First-principles data

Compound; Symmetry; Case; Functional; Remark; Absorption index k at 193 nm
ScB3N4; Amm2; Imm2 order; B3PW91; doubtful: a label or description may not fit the structure that was computed; 1.051